At the r2SCAN+rVV10//rev-vdW-DF2 level, cyclo[C(C(C)(CH3))CCHC(CH3)(O)CHCH](ads) on Ru(10-11) (remark: the same calculation in rev-vdW-DF2 missed its lab check) shows a formation energy relative to CH4(g), H2O(g) and H2(g) of 8.65 eV.